Calculated properties

β-InSe (P6$_{3}$/mmc), carriers: electrons by DFT-HSE06 → smallest principal electron effective mass (HSE06) 0.11 mₑ, effective mass m* of electrons along the axis of largest mass from the HSE06 hybrid functional 0.15 mₑ, assured HSE06 electron DOS effective mass 0.13 mₑ, N$_{v}$*K* (electrons, HSE06) 1, assured HSE06 conduction-band complexity factor 1, minimum vertical separation between the two lowest conduction bands near the CBM (HSE06) 1.08 eV
Sr3PdSb2 (Pnma), carriers: electrons by DFT-HSE06 → smallest principal electron effective mass (HSE06) 0.44 mₑ, effective mass m* of electrons along the axis of largest mass from the HSE06 hybrid functional 1.77 mₑ, assured HSE06 electron DOS effective mass 1.08 mₑ, N$_{v}$*K* (electrons, HSE06) 2.2, assured HSE06 conduction-band complexity factor 2.2, minimum vertical separation between the two lowest conduction bands near the CBM (HSE06) 0.00 eV